compound & symmetry & case & functional & result & expt. \\
\hline
hexagonal Al4SiC4 & - & - & r²SCANh & magnetic moment 0.00 Bohr magnetons per atom & - \\
Cu2GaAlO4 & P-3m1 & temperature: 300, bands: hse06, carriers: holes, doping: 19 & strained cells' stresses (r²SCAN) & longitudinal elastic modulus (AMSET input) 282 GPa & - \\
In2GeSe & I-42d, tetragonal & - & Boltzmann equation in r²SCAN+rVV10 & proportion of κ_L due to wave-like phonon tunnelling at 300 K (Boltzmann equation, r2SCAN) 1.69 %; κ_L anisotropy (max/min) at 300 K from the r²SCAN phonon BTE 1.06; minimum over directions of the lattice thermal conductivity κ_l at 300 K from r2SCAN Boltzmann transport 6.15 W/m-K; mean relative phonon linewidth at 300 K (BTE, r2SCAN) 1.58 %; average κ_L at 300 K (BTE, r2SCAN) 6.38 W/m-K & - \\
FeCrWO6 & P42nm, tetragonal & - & r²SCAN+U & bulk modulus B 221 GPa & - \\
breyite (monocalcium silicate) & P-1, triclinic & - & Boltzmann equation in r²SCAN & proportion of κ_L due to wave-like phonon tunnelling at 300 K (Boltzmann equation, r2SCAN) 16.52 %; κ_L anisotropy (max/min) at 300 K from the r²SCAN phonon BTE 1.58; minimum over directions of the lattice thermal conductivity κ_l at 300 K from r2SCAN Boltzmann transport 2.34 W/m-K; mean fractional phonon linewidth ⟨Γ/ω⟩ at T = 300 K from r²SCAN 2.0 %; average κ_L at 300 K (BTE, r2SCAN) 2.97 W/m-K & thermal conductivity 2.6 W/(m K) (wollastonite, ceramic) \\
Pb2Bi2Se5 & P-3m1 & - & HSE06+D3 & HSE06 maximum zone-center phonon frequency without the non-analytical term correction 183 cm^-1; HSE06 IR intensity ratio I_max/ΣI 76 %; IR intensity of the strongest mode (HSE06) 3785 km/mol per formula unit; ΣI_IR/V (all modes, HSE06) 20.17 km/mol per Å³; position of the strongest IR peak (HSE06) 74 cm^-1 & - \\
ZnHfN2 & P3m1, trigonal & temperature: 300 & HSE & largest principal value of the lattice thermal conductivity tensor at 300 K (HSE06, phonon BTE) 10.59 W/m-K; HSE06-BTE average κ_lat at 300 K with no isotope scattering 10.24 W/m-K; relative contribution of four-phonon processes to the scattering of heat-carrying modes at 300 K, from the Boltzmann transport equation with HSE06 8.1 %; Λ_50 at 300 K (phonon BTE, HSE06) 40.5 nm; lattice thermal conductivity κ_a at 300 K (Boltzmann transport, HSE06 hybrid functional) 10.59 W/m-K; κ_L along b at 300 K (BTE, HSE06) 10.59 W/m-K & - \\
orthorhombic distrontium germanide & - & - & strained cells' stresses (r²SCAN) & longitudinal elastic modulus (AMSET input) 54 GPa & - \\
CuGaSeS & I212121 & - & HSE & volume 20.5 A^3/atom & - \\
imiterite (Ag2HgS2) & P21/c, monoclinic & - & r²SCAN+rVV10 & D_calc 7.88 g/cm³; energy relative to competing phases -4 meV atom⁻¹; cohesive energy 2.81 eV atom⁻¹ & density 7.85 g/cm³ (imiterite) \\
orthorhombic perovskite cadmium hafnate & - & - & a fit to the RPA's screening (on r²SCAN's bands) & inverse screening length μ 1.45 Å⁻¹ & - \\
CuGaSnSe4 & I-4, tetragonal & - & HSE & computed direct band gap 1.56 eV; computed E_g^SOC 1.47 eV; D_calc 5.30 g/cm³; energy relative to competing phases 6 meV atom⁻¹ & CuGaSnSe4 (tetragonal): band gap 1.42 eV, density 5.42 g/cm³ (calculated from X-ray cell) \\
Li3CrV2O6 & C2/m, monoclinic & - & r²SCAN+U & volume 8.9 A^3/atom & - \\
Ca3(BO3)As & P63/mmc, hexagonal & - & r²SCAN & G-modulus 48 GPa; Young's modulus E 118 GPa & - \\
PrNiIn4 & Cmcm, orthorhombic & - & r²SCAN & volume 22.6 A^3/atom & - \\
Mg2TiIn4 & Cmmm, orthorhombic & - & linear response in PBEsol & dimensionless e-ph coupling constant 0.56 & - \\